DFT results

Within r²SCAN ΔSCF on r²SCAN+rVV10 geometries, a surface Si atom (bonded to 4 O; 2.1 Å below the surface's top heavy atom; one of 2 alike) of F-terminated amorphous SiO<sub>2</sub> (4.1 F nm⁻²) (remark: its lab check passed, but had no case like this; one small patch, and a learned potential made the glass; the surface is metastable, as it has a lower form) is found to have a core-level Si 2p3/2 binding energy (from the vacuum level, calibrated to one measured line) of 109.64 eV, a core-level Si 2p3/2 binding-energy shift (relative to the substrate's own line) of 0.13 eV, an initial-state part of the Si 2p3/2 shift (relative to the substrate's own line) of 0.03 eV and a final-state (screening) part of the Si 2p3/2 shift (relative to the substrate's own line) of 0.10 eV.
A surface Si atom (bonded to 3 Si, and to Si of the adsorbate; 1.8 Å below the adsorbate-free surface's top heavy atom) beside reacted Si2H6 (split into ClH3Si (with Cl from the slab, with no bond to the surface) and SiH3 (on Si)) on Si(100)-(2×1), with one Cl on each dimer atom (coverage 0.85 per nm²) was studied in HSE06 ΔSCF on r²SCAN+rVV10 geometries (remark: its lab check passed, but had no case like this; other products may be lower), where its core-level Si 2p3/2 binding energy (from the vacuum level of the adsorbate-free surface, calibrated to one measured line) equals 105.06 eV and its core-level Si 2p3/2 binding-energy shift (relative to the substrate's own line) equals -0.01 eV.
A surface Si atom (bonded to 2 Si and 3 Ti, and to O of the adsorbate; 0.2 Å below the adsorbate-free surface's top heavy atom) beside reacted O3 (split into 3 × O (on Si and Ti)) on clean C54-TiSi<sub>2</sub>(001) (surface coverage 0.64 nm⁻²) was studied in r²SCAN ΔSCF on r²SCAN+rVV10 geometries (remark: its lab check passed, but had no case like this; the thin slab distorts; the surface is metastable, as it has a lower form; other products may be lower), where its core-level Si 2p3/2 binding energy (from the Fermi level, calibrated to one measured line) equals 99.85 eV, its core-level Si 2p3/2 binding-energy shift (relative to the substrate's own line) equals 0.87 eV, its initial-state part of the Si 2p3/2 shift (relative to the substrate's own line) equals 0.79 eV and its final-state (screening) part of the Si 2p3/2 shift (relative to the substrate's own line) equals 0.08 eV.
A Si atom (in C3H9Si; bonded to 3 C, and to O of the surface) of reacted SiHMe3 (split into C3H9Si (on O) and H (on O)) on O-covered Ir(111) (0.25 ML, fcc sites, 2×2) (surface coverage 0.98 nm⁻²) was studied in RPBE ΔSCF on r²SCAN+rVV10 geometries (remark: its lab check passed, but had no case like this; other products may be lower), where its core-level Si 2p3/2 binding energy (from the Fermi level, calibrated to one measured line) equals 100.84 eV.
Within PBEsol ΔSCF on r²SCAN+rVV10 geometries, a Si atom (in SiH3; bonded to 3 H, and to Co and Si of the surface) of reacted Si2H6 (split into SiH3 (on Co) and SiH3 (on Co and Si)) on adsorbate-free (111) surface of CoSi<sub>2</sub> with Si/Co/Si as its top three atomic layers (surface coverage 0.91 nm⁻²) (remark: its lab check passed, but had no case like this; other products may be lower) is found to have a core-level Si 2p3/2 binding energy (from the Fermi level, calibrated to one measured line) of 99.95 eV and a core-level Si 2p3/2 binding-energy shift (relative to the substrate's own line) of 0.38 eV.
Within r²SCAN ΔSCF on r²SCAN+rVV10 geometries, a Si atom (in C3H9Si; bonded to 3 C, and to O of the surface) of the adsorbed product of the step O-H* + SiMe3(NMe2) → O-SiMe3* + HNMe2 on (111)-oriented TiN with O on every N site of the next growth layer and H attached to one of every three such O atoms (surface coverage 1.08 nm⁻²) (remark: its lab check passed, but had no case like this; an idealized termination; the product may have lower forms; the hole is probably overscreened in this small cell) is found to have a core-level Si 2p3/2 binding energy (from the Fermi level, calibrated to one measured line) of 101.23 eV.
Within PBEsol ΔSCF on r²SCAN+rVV10 geometries, a Si atom (bonded to 3 H and N; Si-N 1.74 Å; one of 2 alike) of intact adsorbed trisilylamine on Ru(0001), with a quarter layer of O in hcp hollows (2×2) (coverage 0.99 per nm²) (remark: its lab check passed, but had no case like this; at best metastable, as a reacted form is lower) is found to have a core-level Si 2p3/2 binding energy (from the Fermi level, calibrated to one measured line) of 101.00 eV.
A Si atom (in SiH2; bonded to 2 H, and to 2 N of the surface) of the adsorbed product of the step N-H* + N-SiH3* → (N)2SiH2* + H2 (earlier: SiH3(NiPr2) binds at N-H and loses NiPr2 as HNiPr2) on β-Si3N4(0001) with 6.0 NH2 and 6.0 NH per nm² (coverage 0.67 per nm²) was studied in HSE06 ΔSCF on r²SCAN+rVV10 geometries (remark: its lab check passed, but had no case like this; the product may have lower forms), where its core-level Si 2p3/2 binding energy (from the vacuum level of the adsorbate-free surface, calibrated to one measured line) equals 104.71 eV and its core-level Si 2p3/2 binding-energy shift (relative to the substrate's own line) equals 0.03 eV.
A surface Si atom (bonded to H, 4 Ni and Si; 0.2 Å above the adsorbate-free surface's top heavy atom) beside reacted EtSH (split into C2H5S (on Si) and H (on Si)) on bare, unpassivated NiSi(010) (space group No. 62, Pnma setting, b shortest) (surface coverage 0.89 nm⁻²) was studied in r²SCAN ΔSCF on r²SCAN+rVV10 geometries (remark: its lab check passed, but had no case like this; the thin slab distorts; the surface is metastable, as it has a lower form; other products may be lower), where its core-level Si 2p3/2 binding energy (from the Fermi level, calibrated to one measured line) equals 99.15 eV, its core-level Si 2p3/2 binding-energy shift (relative to the substrate's own line) equals -0.42 eV, its initial-state part of the Si 2p3/2 shift (relative to the substrate's own line) equals -0.53 eV and its final-state (screening) part of the Si 2p3/2 shift (relative to the substrate's own line) equals 0.11 eV.
Within r²SCAN ΔSCF on r²SCAN+rVV10 geometries, a Si atom (in C2H6Si; bonded to 2 C, and to 2 Co of the surface) of the adsorbed product of the step SiMe3* → SiMe2* + Me* (earlier: SiMe3(NMe2) dissociates at its bond to NMe2) on clean Co(0001) surface (surface coverage 1.19 nm⁻²) (remark: its lab check passed, but had no case like this; the product may have lower forms) is found to have a core-level Si 2p3/2 binding energy (from the Fermi level, calibrated to one measured line) of 99.07 eV.
Within PBEsol ΔSCF on r²SCAN+rVV10 geometries, a Si atom (bonded to 3 C and Cl) of intact adsorbed SiMe3Cl on clean MgO(100) slab (surface coverage 0.71 nm⁻²) (remark: its lab check passed, but had no case like this; at best metastable, as a reacted form is lower) is found to have a core-level Si 2p3/2 binding energy (from the vacuum level of the adsorbate-free surface, calibrated to one measured line) of 106.38 eV.
Within PBEsol ΔSCF on r²SCAN+rVV10 geometries, a Si atom (in F3Si; bonded to 3 F, and to W of the surface) of reacted SiF4 (split into F3Si (on W) and F (on W)) on clean W(110) surface (surface coverage 0.88 nm⁻²) (remark: its lab check passed, but had no case like this; other products may be lower) is found to have a core-level Si 2p3/2 binding energy (from the Fermi level, calibrated to one measured line) of 101.72 eV.